DFT results

rhombohedral HfNbCN (R3m), m/n superlattice, m = 4, n = 4; r2SCAN; average DOS within approximately ±0.4 eV of the Fermi level 0.313 states/eV per atom
hexagonal VNbN₂ (P6̄m2); LDA; formation enthalpy -1.53 eV atom⁻¹
tetragonal Mg₂Co₂N (P4/mmm); MACE-MPA-0 (machine-learned potential) (remark: not the ground state); Voigt–Reuss–Hill shear modulus 44.59 GPa; aggregate Young's modulus Y (VRH) 117.6 GPa; C11 161.9 GPa; C12 39.19 GPa; C13 89.71 GPa; C33 279.9 GPa
tetragonal Sr₂ZrTiO₆ (P4/mmm), m/n superlattice, m = 2, n = 2; PBEsol+U; CBM effective mass 0.71 mₑ
HfSeTe, sheet, bilayer, parallel stacking, Te over Te; vdW-DF2; bilayer binding energy 0.237 J m-2
hexagonal CrFeC₂ (P6̄m2); LDA; net magnetization 0.48 μ_B/atom
BiInSeTe₂, sheet; PBE+D3(BJ); calculated bandgap 0.62 eV
orthorhombic Ti₂TaVMo₂ (Pmma), m/n superlattice, m = 2, n = 2; PET-OMAD-S (machine-learned potential); formation enthalpy 0.11 eV atom⁻¹
rhombohedral LiBiTiSnO₆ (R3), m/n superlattice, m = 1, n = 1; r2SCAN; hole effective mass (harmonic mean over directions) 1.463 mₑ
trigonal CuGeO₂ (P3m1); MS2 (remark: doubtful: the average over energy may be far from the value at the Fermi level itself, and can even change the other way); average DOS within approximately ±0.4 eV of the Fermi level 0.546 states/eV per atom; spin polarisation of the electronic states near the Fermi level -42.61 %
tetragonal NiPtFe₂ (P4/mmm), m/n superlattice, m = 1, n = 1; MS2; volume 12.4 Å³/atom
tetragonal Mg₂ZnAs₂ (P4̄m2); PBE; average DOS within approximately ±0.4 eV of the Fermi level 0.142 states/eV per atom